Relaxed structures from a DFT study of the reaction SiH3Cl* → SiH2Cl* + H* on Ru/Si-terminated CsCl-type RuSi(110) precovered with 3.1 PF3 per nm²

They can include metastable forms and reference structures, such as a clean host or a free molecule. Learned potentials proposed many of the starting structures, and made any amorphous part.

A slab (F9P3Ru32Si32), relaxed in rev-vdW-DF2 with the first 32 atoms held:
76
Lattice="10.1525 0 0 -3.3842 9.5719 0 0 0 22.5" pbc="T T F"
Ru 0.846 1.196 6
Si 3.384 1.196 6
Ru 5.922 1.196 6
Si 8.46 1.196 6
Si 0 3.59 6
Ru 2.538 3.59 6
Si 5.076 3.59 6
Ru 7.614 3.59 6
Ru -0.846 5.982 6
Si 1.692 5.982 6
Ru 4.23 5.982 6
Si 6.768 5.982 6
Si -1.692 8.375 6
Ru 0.846 8.375 6
Si 3.384 8.375 6
Ru 5.922 8.375 6
Si 0 0 8.072
Ru 2.538 0 8.072
Si 5.076 0 8.072
Ru 7.614 0 8.072
Ru -0.846 2.393 8.072
Si 1.692 2.393 8.072
Ru 4.23 2.393 8.072
Si 6.768 2.393 8.072
Si -1.692 4.786 8.072
Ru 0.846 4.786 8.072
Si 3.384 4.786 8.072
Ru 5.922 4.786 8.072
Ru -2.538 7.179 8.072
Si 0 7.179 8.072
Ru 2.538 7.179 8.072
Si 5.076 7.179 8.072
Ru 0.84 1.201 10.089
Ru 5.864 1.231 10.132
Ru 2.597 3.556 10.132
Ru 7.62 3.585 10.089
Ru -0.897 6.026 10.132
Ru 4.173 6.023 10.148
Ru 0.903 8.335 10.148
Ru 5.975 8.332 10.132
Si 3.367 1.179 10.165
Si 8.463 1.2 10.165
Si -0.003 3.585 10.167
Si 5.095 3.61 10.166
Si 1.675 5.958 10.177
Si 6.757 5.96 10.165
Si -1.679 8.4 10.166
Si 3.402 8.4 10.174
Ru 2.537 0.008 12.108
Ru 7.632 0.025 12.091
Ru 9.305 2.391 12.126
Ru 0.829 4.761 12.095
Ru 5.93 4.788 12.108
Si 5.094 0.006 12.214
Si 3.36 4.772 12.215
Si -0.005 7.151 12.215
Si 5.076 7.198 12.214
Si -0.008 0.025 12.271
Si 1.661 2.387 12.268
Ru 4.235 2.397 12.333
Si 6.794 2.393 12.272
Si 8.465 4.755 12.268
Ru -2.535 7.185 12.333
Ru 2.539 7.181 12.363
P 4.247 2.427 14.55
P -2.511 7.213 14.55
P 2.552 7.197 14.581
F 5.188 3.453 15.296
F 3.345 8.327 15.341
F -1.84 8.435 15.291
F 4.669 1.132 15.352
F 2.924 2.736 15.352
F 3.134 5.96 15.373
F -1.793 6.061 15.355
F 6.281 7.2 15.353
F 1.191 7.323 15.374
